{"compound": "the gas-phase dissociative electron attachment e⁻ + Mg(tBu)Cl → MgCl⁻ + tBu", "method": "PBE0-D3(BJ)//ωB97X-D3(BJ)", "remark": "not checked against measurements", "thermochemical threshold energy at 0 K [eV]": 0.32}
{"compound": "AlCl3 adsorbed on chlorinated α-Al2O3(0001), with 5.1 terminal Cl and 5.1 bridging OH per nm²", "system": "coverage 0.73 per nm², intact", "method": "r2SCAN+rVV10", "remark": "not checked against measurements", "adsorption energy (against half a free Al2Cl6 molecule) [eV]": -0.02}
{"compound": "a-InGaZnO4 cooled at a rate of 270 × 10¹² K/s", "system": "O atom (bonded to 1 In, 1 Ga and 1 Zn; 2.61 Å from the defect) at an O vacancy holding one H (charge +1; as H on metal; the missing O was bonded to 1 In, 1 Ga and 1 Zn; nearest metals Ga at 1.8 Å, Zn at 1.9 Å, In at 2.2 Å, Zn at 3.2 Å and Ga at 3.2 Å)", "method": "LAK on r2SCAN geometries", "remark": "such values missed their lab check; a learned potential made the glass", "quadrupole coupling C_Q of ¹⁷O [MHz]": 5.11}
{"compound": "hydroxylated monoclinic ZrO2(-111), with 4.5 bridging OH per nm²", "system": "reaction [C4H9S]* + MoO2Cl2 → Cl* + [C4H9S]MoO2Cl at a full inhibitor layer of butanethiol (bound by BuSH + OH* → C4H9S* + H2O; 3.0 per nm²), less one molecule per cell,, 1.33 nm² cell", "method": "HSE06-D3(BJ)//r2SCAN+rVV10", "remark": "not checked against measurements", "reaction energy (from the separated reactants to the separated products) [eV]": 0.18}
{"compound": "aqueous-phase oxidation of Ge(SiH3)(OH)2-SiH3 (a model cluster for SiGe) with H2O2 at the Ge-Si bond", "system": "1 further explicit water, etchant at 1 mol/L, multistep oxidation", "method": "B3LYP-D4/C-PCM", "remark": "this method missed its lab check; ωB97M-V's barriers for Ge and SiGe are far above those from measured etch rates", "Gibbs energy rise at 25 °C (between the two points that set ωB97M-V's barrier) [kJ/mol]": 96.4}
{"compound": "a-Si3N4 with an areal density of 4.3 per nm² for NH2 and 4.3 per nm² for NH", "system": "reaction Ru(tmm)(CO)3 → Ru(tmm)(CO)2* + CO (Ru(tmm)(CO)3 = tricarbonyl(trimethylenemethane)ruthenium) at a full inhibitor layer of benzotriazole (bound by benzotriazole + NH2* → C6H4N3* + NH3; 3.4 per nm²), less one molecule per cell,, 1.16 nm² cell", "method": "r2SCAN+rVV10", "remark": "an unconfirmed saddle; one patch of a glass that a learned potential made; the slab has a lower form", "Bader charge of the reacting N atom at the transition state [e]": -1.58, "Bader charge of the reacting Ru atom at the transition state [e]": 0.84, "Bader charge of the reacting C atom at the transition state [e]": 1.14}
{"compound": "zinc-blende AlP", "space_group": "F-43m, no. 216", "system": "magnesium at the aluminum position, charge -1, no free-carrier scattering, 1e20 defects/cm³", "method": "HSE06 (partly with r2SCAN force constants) + T-matrix and Boltzmann transport", "remark": "the same calculation in r2SCAN missed its lab check on dopants that give free carriers; the defect's scattering is probably a little low", "lattice thermal conductivity at 300 K (with only the defect's force-constant change) [W/(m K)]": 73.4}
{"compound": "a-HfO2 with an OH site density of 6.7 sites/nm²", "system": "reaction O-H* + HfCp(NMe2)3 → O-Hf(C5H5)(NMe2)2* + HNMe2 (HfCp(NMe2)3 = (cyclopentadienyl)tris(dimethylamido)hafnium) at a full inhibitor layer of pivalic acid (bound by tBuCOOH + OH* → C5H9O2* + H2O; 3.3 per nm²), 1.19 nm² cell", "method": "rev-vdW-DF2//r2SCAN+rVV10", "remark": "not checked against measurements; a surface atom is drawn up, over an unknown barrier; one patch of a glass that a learned potential made", "reaction energy (from the separated reactants to the adsorbed products) [eV]": 1.33, "reaction energy (from the separated reactants to the separated products) [eV]": 1.09}